Computed values

When Ba₁₂Pd₆Ag (space group #204) is calculated with DFT-r2SCAN, the computed band gap is 0.0 eV.
We ran DFT-HSE06 on K2Co2PtO6 (space group C2/m) and found that its computed band gap is 3.9 eV.
We ran DFT-r2SCAN on TiNb₇ (space group #139) and found that its computed band gap is 0.0 eV. In the lab, Nb0.875Ti0.125 (alloy, Im-3m) shows a band gap of 0 eV (a metal, no gap).
We ran DFT-HSE06 on TiTaS₃ (space group #11) and found that its computed band gap is 0.0 eV.
We ran r2SCAN+rVV10 on Na₂ScGaI₆ (space group #146) and found that its computed band gap is 2.0 eV.
We ran DFT-HSE06 on SnSi₂As₄ (space group #111) and found that its computed band gap is 0.3 eV.
When PbZrO₃ (space group #148) is calculated with DFT-HSE06, the computed band gap is 3.9 eV.
We ran DFT-HSE06 on La₂CePuN₄ (space group #10) and found that its computed band gap is 0.0 eV.
We ran DFT-r2SCAN on AuSn3 (space group I-42m) and found that its computed band gap is 0.0 eV.
When CaIn₅ (space group #65) is calculated with DFT-r2SCAN, the computed band gap is 0.0 eV.
When NaCaBiCl₆ (space group #163) is calculated with DFT-HSE06, the computed band gap is 5.1 eV.
When calcium ferrite-type NaRh₂O₄ is calculated with DFT-HSE06, the computed band gap is 0.2 eV.
When CsKMgBr₄ (space group #11) is calculated with DFT-HSE06, the computed band gap is 5.4 eV.
When alpha-Cs₂CdI₄ (space group #11) is calculated with DFT-HSE06, the computed band gap is 3.8 eV.
We ran DFT-HSE06 on Li₄ZnNpO₆ (space group #5) and found that its computed band gap is 3.9 eV.
When MnRh7 (space group Fm-3m) is calculated with DFT-HSE06, the computed band gap is 0.0 eV.
When (NH3OH)2TiF6·2H2O (space group P21/c) is calculated with r2SCAN+U+rVV10, the computed band gap is 4.4 eV.
We ran DFT-HSE06 on C₁₄H₁₄O₃S (space group #2) and found that its computed band gap is 3.5 eV.
When Na₉Sn₄ (space group #194) is calculated with DFT-HSE06, the computed band gap is 0.0 eV.
When ordered Sr₀.₅Ca₃.₅Mn₃TiO₁₁ (space group #1) is calculated with DFT-HSE06, the computed band gap is 0.0 eV.
We ran r2SCAN+rVV10 on C12H24B2F8GdNa5O21 (space group R32) and found that its computed band gap is 5.2 eV.
We ran r2SCAN+U on Li₂GaMoF₈ (space group #65) and found that its computed band gap is 4.0 eV.
We ran DFT-HSE06 on BiSc₂NpO₈ (space group #65) and found that its computed band gap is 1.1 eV.
When NaMnGe₂Cl₈ (space group #2) is calculated with r2SCAN+U+rVV10, the computed band gap is 0.6 eV.
When ordered Ba₀.₂₅Ca₀.₇₅S (space group #123) is calculated with DFT-HSE06, the computed band gap is 3.1 eV.
When Na₂Sc₂ZrS₆ (space group #12) is calculated with DFT-r2SCAN, the computed band gap is 1.8 eV.
We ran r2SCAN+rVV10 on Ga2BiAs (space group I-42d) and found that its computed band gap is 0.0 eV.
We ran DFT-HSE06 on ordered RuAs₁.₅P₀.₅ (space group #6) and found that its computed band gap is 0.8 eV.
We ran DFT-HSE06 on ordered CuI₀.₅Br₀.₅ (space group #122) and found that its computed band gap is 2.5 eV.
We ran DFT-HSE06 on RaAl₂Si₂O₈ (space group #147) and found that its computed band gap is 6.4 eV.
When ZnPtCl₆ (space group #5) is calculated with DFT-HSE06, the computed band gap is 3.2 eV.
We ran DFT-HSE06 on Pd₅GaSb (space group #123) and found that its computed band gap is 0.0 eV.